Simulation summary

At the MACE-MPA-0 (machine-learned potential) level, HfZr3O4S2Te2 (P1) shows a K0 of 114 GPa.
At the PBEsol level, a neutral As vacancy in Ca2AsCl (P3m1) (36-atom cell) shows a theoretical largest energy gap near the Fermi level of 0.617 eV and a theoretical occupied-unoccupied gap of 0.049 eV.
At the BLYP level, a (10-10)-oriented 4H-silicon carbide surface (#186) (10.7 Å layer with hydrogen surface passivation) (remark: doubtful: it includes the strain energy of another functional's geometry) shows a surface energy γ relative to the bulk crystal and gas-phase H₂ of -0.221 J m⁻².
At the LDA level, Zr substituting for Nb in A15 Nb3Al (Pm-3n) (16.7% Zr) (remark: doubtful: the average over energy may be far from the value at the Fermi level itself, and can even change the other way) shows an electronic density of states near the Fermi level (within about 0.4 eV) of 1.313 states/eV per atom.
According to PBEsol, the (100) surface plane of ZrLi intermetallic (#129) (4.5 Å thick film) has a surface energy per unit area of 1.31 J m⁻².
At the Stillinger-Weber (force field) level, ordered Cd₀.₅Zn₀.₅Te₀.₂₅Se₀.₇₅ (#42) shows a S-wave velocity of the polycrystalline material of 2.311 km/s and a Debye temperature derived from elastic moduli of 257.0 K.
According to PBE, a chlorine-on-oxygen substitution (ClO) in cubic rhenium trioxide (1 in every 24 substituted) (remark: doubtful: it includes the strain energy of another functional's geometry) has a ΔE_sub of 3.10 eV.
At the rev-vdW-DF2 level, a gallium-on-copper substitution (GaCu) in CuSnO₂ (copper tin oxide) (#99) (x_Ga = 12.5%) shows an electronic density of states near the Fermi level (within about 0.4 eV) of 0.262 states/eV per atom.